DFT results

Within GGA-PBEsol, LaCo₂Ga₂ (#139) is found to have a lowest optical phonon at the zone centre (negative if imaginary) of 101.2 cm⁻¹.

Sr₂MnO₃ (#71) was studied in GGA-PBEsol, where its bulk modulus equals 101 GPa.